At the HSE06 hybrid DFT level, CsRu2P2 in I4/mmm shows an electronic DOS in a window of about ±0.4 eV centered on the Fermi energy of 0.315 states/eV per atom, a Voigt–Reuss–Hill shear modulus of 35.76 GPa, a Young's modulus (Voigt–Reuss–Hill average) of 89.12 GPa, an elastic stiffness c11 of 153.9 GPa, an elastic stiffness c12 of 80.37 GPa and an elastic stiffness c13 of 22.40 GPa.